Ag6Si [P4/mmm]
functional: DFT-LDA
volume: 17 Å³ per atom

Ag$_2$AuCdSc$_4$ [No. 166], uniaxially strained by +3% along [0001]
functional: PET-OMat-S (machine-learned potential)
volume: 21 Å³ per atom

CuMoNi$_2$ [No. 123]
functional: PET-OMat-S (machine-learned potential)
volume: 12 Å³ per atom

MoNbSe$_6$W [No. 156]
functional: vdW-DF3-opt1
volume: 21 Å³ per atom

gamma-MoC [P-6m2]
functional: DFT-LDA
volume: 10 Å³ per atom

BaCu$_2$Ge$_2$Y [No. 164]
functional: r²SCAN
volume: 22 Å³ per atom

MgZn3Se4 [C2/m]
functional: PET-MAD-S 1.6 (machine-learned potential)
volume: 19 Å³ per atom

Pb2CdSnSe2S2 [Pm]
functional: GGA-PBEsol
volume: 25 Å³ per atom